First-principles data

chalcopyrite CuTlSe2
functional: B1WC
remark: doubtful: the k-mesh, or the interpolation on it, may be too coarse
calculated minimum direct band gap: 0.310 eV

MgZn3Se3Te (Pmm2, no. 25), on the lattice of CdZn3Se3Te
functional: r2SCAN+rVV10
calculated minimum direct band gap: 1.582 eV